{"compound": "4H-SiC", "space_group": "P63mc", "system": "Al on Si's site next to Al on Si's site, on the quasi-cubic site of Si and the quasi-cubic site of Si, net spin 2 μB at charge 0 and 1 μB at charge -1, in a metastable form at charge -1", "method": "DD-r2SCAN", "remark": "the spin is unsure; such values missed their lab check", "photon energy of vertical emission on electron capture at charge 0, if radiative [eV]": 3.11, "E_opt (vertical), electron photoionization to the conduction band from charge -1 [eV]": 3.38, "vertical luminescence energy for valence-band hole capture, initial defect charge -1 [eV]": 0.12, "vertical optical ionization energy, hole to the valence band, initial charge state 0 [eV]": 0.39}
{"compound": "monoclinic ZrO₂", "system": "N dopant on an O site, O site in a shell of 3 Zr, mean radius 2.09 Å, charge states +2 and +1 with net moments of 1 μB and 0 μB respectively, the +2 state being metastable", "method": "HSE06", "remark": "one charge is never the lowest (negative U); the host also self-traps holes; such energies were too low in their lab check", "vertical luminescence energy for valence-band hole capture, initial defect charge +1 [eV]": 0.39, "vertical optical ionization energy, hole to the valence band, initial charge state +2 [eV]": 3.00}
{"compound": "alpha-Al₂O₃", "system": "Pb dopant on an Al site, total spin moment of 0 μB in the +1 charge state and 1 μB in the 0 charge state", "method": "r2SCAN", "remark": "such energies were too low in their lab check", "photon energy of vertical emission on electron capture at charge +1, if radiative [eV]": 2.36, "E_opt (vertical), electron photoionization to the conduction band from charge 0 [eV]": 5.22, "vertical luminescence energy for valence-band hole capture, initial defect charge 0 [eV]": 1.93, "vertical optical ionization energy, hole to the valence band, initial charge state +1 [eV]": 4.79}
{"compound": "Ga1 N1", "system": "Li dopant on a Ga site complexed with a B dopant on a Ga site, total spin moment of 1 μB in the -1 charge state and 0 μB in the -2 charge state", "method": "DD-r2SCAN", "remark": "such values missed their lab check", "photon energy of vertical emission on electron capture at charge -1, if radiative [eV]": 1.12, "E_opt (vertical), electron photoionization to the conduction band from charge -2 [eV]": 2.79, "vertical luminescence energy for valence-band hole capture, initial defect charge -2 [eV]": 0.90, "vertical optical ionization energy, hole to the valence band, initial charge state -1 [eV]": 2.57}
{"compound": "Se1 Zn1", "system": "Cr dopant on a Zn site, total spin moment of 4 μB in the 0 charge state and 5 μB in the -1 charge state", "method": "DD-r2SCAN", "remark": "such values missed their lab check", "photon energy of vertical emission on electron capture at charge 0, if radiative [eV]": 0.30, "E_opt (vertical), electron photoionization to the conduction band from charge -1 [eV]": 0.74, "vertical luminescence energy for valence-band hole capture, initial defect charge -1 [eV]": 2.07, "vertical optical ionization energy, hole to the valence band, initial charge state 0 [eV]": 2.51}
{"compound": "Mg1 O1", "system": "C dopant on an O site, total spin moment of 0 μB in the +4 charge state and 1 μB in the +3 charge state", "method": "HISS", "remark": "it has rearranged away from the named sites; one charge is never the lowest (negative U); an unsure charge correction; such values missed their lab check", "photon energy of vertical emission on electron capture at charge +4, if radiative [eV]": 2.03, "E_opt (vertical), electron photoionization to the conduction band from charge +3 [eV]": 7.47, "vertical luminescence energy for valence-band hole capture, initial defect charge +3 [eV]": 0.34, "vertical optical ionization energy, hole to the valence band, initial charge state +4 [eV]": 5.78}
{"compound": "Si", "system": "Ni interstitial defect complexed with a substitutional Sn atom, total spin moment of 1 μB in the +1 charge state and 0 μB in the 0 charge state", "method": "HSE06", "remark": "the pair isn't bound at some charges; such energies were too low in their lab check", "photon energy of vertical emission on electron capture at charge +1, if radiative [eV]": 0.88, "E_opt (vertical), electron photoionization to the conduction band from charge 0 [eV]": 1.07, "vertical luminescence energy for valence-band hole capture, initial defect charge 0 [eV]": 0.07, "vertical optical ionization energy, hole to the valence band, initial charge state +1 [eV]": 0.26}
{"compound": "Ga1 In1 O4 Zn1", "space_group": "P2/m, no. 10", "system": "antisite Zn on the Ga sublattice complexed with antisite Ga on the Zn sublattice, ordered cation arrangement, net magnetization 1 μB (q = +1), 0 μB (q = 0), local-minimum rather than ground-state structure for q = +1", "method": "HISS", "remark": "such values missed their lab check", "photon energy of vertical emission on electron capture at charge +1, if radiative [eV]": 1.99, "vertical optical ionization energy, hole to the valence band, initial charge state +1 [eV]": 2.05}
{"compound": "In1 P1", "system": "Mo dopant on an In site, total spin moment of 2 μB in the +1 charge state and 1 μB in the 0 charge state", "method": "r2SCAN", "remark": "such energies were too low in their lab check", "photon energy of vertical emission on electron capture at charge +1, if radiative [eV]": 0.05, "E_opt (vertical), electron photoionization to the conduction band from charge 0 [eV]": 0.23, "vertical luminescence energy for valence-band hole capture, initial defect charge 0 [eV]": 0.80, "vertical optical ionization energy, hole to the valence band, initial charge state +1 [eV]": 0.97}
{"compound": "ordered Hf₀.₅Zr₀.₅O₂", "space_group": "Pc, no. 7", "system": "C dopant on an O site, O position, neighbour shell 2 Hf + 2 Zr averaging 2.19 Å, spin moment 0 μB at q = +4, 1 μB at q = +3, metastable at q = +4", "method": "DD-r2SCAN", "remark": "it has rearranged away from the named sites; the host also self-traps holes; such values missed their lab check", "vertical luminescence energy for valence-band hole capture, initial defect charge +3 [eV]": 1.24, "vertical optical ionization energy, hole to the valence band, initial charge state +4 [eV]": 4.29}
{"compound": "zinc-blende Si₀.₅Ge₀.₅", "system": "O interstitial defect complexed with a H interstitial defect, ordered alloy, total magnetic moment 0 μB for q = +1 and 1 μB for q = 0, metastable configuration for q = 0", "method": "HISS", "remark": "one charge is never the lowest (negative U); one charge would lose its carrier to a band; depends on the cell's size; such values missed their lab check", "vertical luminescence energy for valence-band hole capture, initial defect charge 0 [eV]": 1.34}
{"compound": "Ge", "system": "substitutional Al atom complexed with a substitutional Al atom, total spin moment of 0 μB in the 0 charge state and 1 μB in the -1 charge state", "method": "HISS", "remark": "a lower electronic state was found; the pair isn't bound at some charges; such values missed their lab check", "photon energy of vertical emission on electron capture at charge 0, if radiative [eV]": 0.74, "vertical optical ionization energy, hole to the valence band, initial charge state 0 [eV]": 0.33}
{"compound": "zinc-blende ZnS", "space_group": "F4̄3m, no. 216", "system": "N dopant on a S site, total spin moment of 1 μB in the 0 charge state and 0 μB in the -1 charge state", "method": "HISS", "remark": "such values missed their lab check", "photon energy of vertical emission on electron capture at charge 0, if radiative [eV]": 1.19, "vertical optical ionization energy, hole to the valence band, initial charge state 0 [eV]": 2.73}
{"compound": "hexagonal La₂O₃", "space_group": "P3̄m1, no. 164", "system": "vanadium dopant on a La site, total spin moment of 1 μB in the +1 charge state and 2 μB in the 0 charge state", "method": "HSE06", "remark": "the host also self-traps holes; such energies were too low in their lab check", "vertical luminescence energy for valence-band hole capture, initial defect charge 0 [eV]": 1.61, "vertical optical ionization energy, hole to the valence band, initial charge state +1 [eV]": 4.44}
{"compound": "C", "space_group": "Fd-3m", "system": "Ge on C's site next to Mg on C's site, net spin 1 μB at charge -1 and 0 μB at charge -2", "method": "HISS", "remark": "it has rearranged away from the named sites; the pair isn't bound at some charges; such values missed their lab check", "photon energy of vertical emission on electron capture at charge -1, if radiative [eV]": 0.18, "E_opt (vertical), electron photoionization to the conduction band from charge -2 [eV]": 1.10, "vertical luminescence energy for valence-band hole capture, initial defect charge -2 [eV]": 4.92, "vertical optical ionization energy, hole to the valence band, initial charge state -1 [eV]": 5.83}
{"compound": "beta-Ga₂O₃", "space_group": "C2/m, no. 12", "system": "Au dopant on a Ga site, Ga site surrounded by 6 O atoms averaging 2.00 Å away, m_tot(q = -1) = 1 μB, m_tot(q = -2) = 0 μB", "method": "HSE06", "remark": "it has rearranged away from the named sites; a lower electronic state was found; the host also self-traps holes; such energies were too low in their lab check", "vertical luminescence energy for valence-band hole capture, initial defect charge -2 [eV]": 1.96}
{"compound": "HfO2", "space_group": "Pca21", "system": "La on Hf's site, net spin 2 μB at charge +1 and 1 μB at charge 0, in a metastable form at charge 0", "method": "r2SCAN", "remark": "the same atoms are lower as another defect; such energies were too low in their lab check", "photon energy of vertical emission on electron capture at charge +1, if radiative [eV]": 4.07, "vertical optical ionization energy, hole to the valence band, initial charge state +1 [eV]": 0.87}
{"compound": "cubic In₂O₃", "system": "H interstitial defect complexed with a Zn dopant on an In site, In site in a shell of 6 O, mean radius 2.19 Å, charge states +1 and 0 with net moments of 1 μB and 0 μB respectively, the 0 state being metastable", "method": "r2SCAN", "remark": "such energies were too low in their lab check", "photon energy of vertical emission on electron capture at charge +1, if radiative [eV]": 1.02}
{"compound": "beta-Si₃N₄", "system": "N vacancy complexed with an O dopant on a N site, first N site 3-coordinate by Si, mean 1.73 Å, second N site 3-coordinate by Si, mean 1.74 Å, spin-only moments 0 μB (charge 0) and 1 μB (charge -1), charge -1 in a higher-lying local minimum", "method": "DD-r2SCAN", "remark": "such values missed their lab check", "photon energy of vertical emission on electron capture at charge 0, if radiative [eV]": 0.90, "E_opt (vertical), electron photoionization to the conduction band from charge -1 [eV]": 2.94, "vertical luminescence energy for valence-band hole capture, initial defect charge -1 [eV]": 4.01, "vertical optical ionization energy, hole to the valence band, initial charge state 0 [eV]": 6.05}
{"compound": "rhombohedral perovskite LaAlO₃", "system": "La vacancy, total spin moment of 4 μB in the +1 charge state and 3 μB in the 0 charge state", "method": "HSE06", "remark": "the spin is unsure; such energies were too low in their lab check", "photon energy of vertical emission on electron capture at charge +1, if radiative [eV]": 4.22, "vertical optical ionization energy, hole to the valence band, initial charge state +1 [eV]": 1.25}
{"compound": "rutile TiO₂", "system": "Tc dopant on a Ti site, total spin moment of 1 μB in the +2 charge state and 2 μB in the +1 charge state", "method": "r2SCAN", "remark": "depends on the cell's size; such energies were too low in their lab check", "photon energy of vertical emission on electron capture at charge +2, if radiative [eV]": 0.56, "E_opt (vertical), electron photoionization to the conduction band from charge +1 [eV]": 2.01}
{"compound": "rutile GeO₂", "space_group": "P4₂/mnm, no. 136", "system": "vanadium dopant on a Ge site, total spin moment of 0 μB in the +1 charge state and 1 μB in the 0 charge state", "method": "HSE06", "remark": "such energies were too low in their lab check", "photon energy of vertical emission on electron capture at charge +1, if radiative [eV]": 1.99, "vertical optical ionization energy, hole to the valence band, initial charge state +1 [eV]": 1.78}
{"compound": "tetragonal SrTiO3", "space_group": "I4/mcm", "system": "Zn on Ti's site, net spin 1 μB at charge -1 and 0 μB at charge -2", "method": "HISS", "remark": "one charge is never the lowest (negative U); depends on the cell's size; may include a distortion of the host itself; such values missed their lab check", "photon energy of vertical emission on electron capture at charge -1, if radiative [eV]": 1.87, "vertical optical ionization energy, hole to the valence band, initial charge state -1 [eV]": 2.18}
{"compound": "ZrSiO4", "space_group": "I41/amd", "system": "La on Zr's site, net spin 1 μB at charge 0 and 0 μB at charge -1", "method": "HISS", "remark": "such values missed their lab check", "photon energy of vertical emission on electron capture at charge 0, if radiative [eV]": 4.68, "vertical optical ionization energy, hole to the valence band, initial charge state 0 [eV]": 2.73}
{"compound": "zinc-blende BN", "system": "B vacancy, total spin moment of 3 μB in the 0 charge state and 2 μB in the -1 charge state", "method": "DD-r2SCAN", "remark": "such values missed their lab check", "photon energy of vertical emission on electron capture at charge 0, if radiative [eV]": 3.45, "E_opt (vertical), electron photoionization to the conduction band from charge -1 [eV]": 4.57, "vertical luminescence energy for valence-band hole capture, initial defect charge -1 [eV]": 2.11, "vertical optical ionization energy, hole to the valence band, initial charge state 0 [eV]": 3.23}
{"compound": "zinc-blende GaP", "space_group": "F-43m", "system": "Sn on P's site, net spin 1 μB at charge 0 and 0 μB at charge -1", "method": "r2SCAN", "remark": "such energies were too low in their lab check", "photon energy of vertical emission on electron capture at charge 0, if radiative [eV]": 1.28, "E_opt (vertical), electron photoionization to the conduction band from charge -1 [eV]": 1.61, "vertical luminescence energy for valence-band hole capture, initial defect charge -1 [eV]": 0.23, "vertical optical ionization energy, hole to the valence band, initial charge state 0 [eV]": 0.57}
{"compound": "quartz (SiO₂)", "space_group": "P3₂21, no. 154", "system": "H interstitial defect complexed with a Si vacancy, total magnetic moment 1 μB for q = 0 and 0 μB for q = -1, metastable configuration at q = -1", "method": "HISS", "remark": "such values missed their lab check", "photon energy of vertical emission on electron capture at charge 0, if radiative [eV]": 1.93, "E_opt (vertical), electron photoionization to the conduction band from charge -1 [eV]": 6.61, "vertical luminescence energy for valence-band hole capture, initial defect charge -1 [eV]": 2.36, "vertical optical ionization energy, hole to the valence band, initial charge state 0 [eV]": 7.04}
{"compound": "zinc-blende BAs", "system": "As vacancy, total spin moment of 1 μB in the 0 charge state and 0 μB in the -1 charge state", "method": "HISS", "remark": "the same atoms are lower as another defect; the spin is unsure; may be a broken-symmetry spin state; such values missed their lab check", "photon energy of vertical emission on electron capture at charge 0, if radiative [eV]": 0.91, "E_opt (vertical), electron photoionization to the conduction band from charge -1 [eV]": 1.07, "vertical luminescence energy for valence-band hole capture, initial defect charge -1 [eV]": 1.08, "vertical optical ionization energy, hole to the valence band, initial charge state 0 [eV]": 1.24}
{"compound": "zinc-blende GaAs", "space_group": "F-43m", "system": "Te on As's site next to a vacancy of Ga, net spin 1 μB at charge -1 and 0 μB at charge -2", "method": "HSE06", "remark": "such energies were too low in their lab check", "photon energy of vertical emission on electron capture at charge -1, if radiative [eV]": 0.59, "vertical optical ionization energy, hole to the valence band, initial charge state -1 [eV]": 0.75}